Simulation summary

HSE06 run on Y4AgZn (P4/mmm) finished: enthalpy of formation = -0.23 eV/atom
r2SCAN run on BaO3Sr2 (P-3m1) finished: enthalpy of formation = -2.89 eV/atom
RPA@r2SCAN run on CHf2 (P-3m1) finished: enthalpy of formation = -0.68 eV/atom
PET-OMAD-S (machine-learned potential) run on CsCaAs (P4/nmm) finished: enthalpy of formation = -0.89 eV/atom